Crystal & Space group & System & Functional & Remark & Strain component in the direction normal to (0001) [%] \\
\hline
hexagonal WMoS2Se2 & P-6m2 & +3% biaxial strain in the (0001) plane & PBE+D3(BJ) & - & -1.027 \\
rhombohedral Co2Ni2Cu & R3m & +0.75% biaxial strain in the (0001) plane & LDA & doubtful & -0.457 \\
hexagonal NbMoTe4 & P-6m2 & +1.2% biaxial strain in the (0001) plane & rev-vdW-DF2 & - & -0.713 \\
trigonal In2GaAs2Sb & P-3m1 & -0.8% biaxial strain in the (0001) plane & PBE & - & 0.968 \\
trigonal Ti2Sn3S5Se5 & P3m1 & -1.5% biaxial strain in the (0001) plane & PBE+D3(BJ) & - & 1.091 \\
Li2VBiO6 & R3 & +2% biaxial strain in the (0001) plane & PBEsol & - & -0.588 \\
rhombohedral Sc4In3N7 & R-3m & +1% biaxial strain in the (0001) plane & PBE & - & -0.487 \\
trigonal GeSnS3Se & P3m1 & -4.5% biaxial strain in the (0001) plane & r²SCAN+D3(BJ) & - & 2.958 \\
ZrTe2 & P-3m1 & +2.25% biaxial strain in the (0001) plane & PBE+D3(BJ) & - & -0.970 \\
hexagonal TiMoTe4 & P-6m2 & +1.5% biaxial strain in the (0001) plane & rev-vdW-DF2 & - & -0.973 \\
GaAl6N7 & R3m & +3% biaxial strain in the (0001) plane & PBEsol & - & -1.108 \\
4H-Ge & - & -1.2% biaxial strain in the (0001) plane & PBE & - & 0.432 \\
hexagonal Ba2Mn2Sb2O & P63/mmc & +1% biaxial strain in the (0001) plane & PBEsol & - & -0.828 \\
trigonal Nb3ReS4Se4 & P3m1 & -1% biaxial strain in the (0001) plane & r²SCAN+D3(BJ) & - & 0.295 \\
ZrSnSe4 & P-3m1 & +2.4% biaxial strain in the (0001) plane & PBE+D3(BJ) & - & -1.792 \\
Sc2AlBiO6 & R3 & +1% biaxial strain in the (0001) plane & PBEsol & - & -0.913 \\